DFT results

Formula & Space group & Case & Method & Remark & M_tot per cell [μ_B] & Largest atomic spin magnetic moment [μ_B] \\
\hline
trigonal Hf2ThO6 & P-31m & nitrogen substituting for oxygen, with 16.7% nitrogen & r2SCAN+D3(BJ)-ATM & - & 1 & 0.659 \\
rhombohedral VTiO3 & R3c & hafnium substituting for titanium, substituted fraction x = 1/8 & PBE & - & 0.001 & 1.864 \\
rhombohedral In2CS & R3m & neutral indium vacancy (4-fold site), supercell of 28 atoms & PBEsol & doubtful: the moment doesn't fit the electron count, so bands are partly filled on this k-mesh & 1.222 & 0.627 \\
monoclinic manganese pyrovanadate & C2/m & ruthenium substituting for vanadium, substituted fraction x = 1/6 & PBEsol & - & 29 & 3.668 \\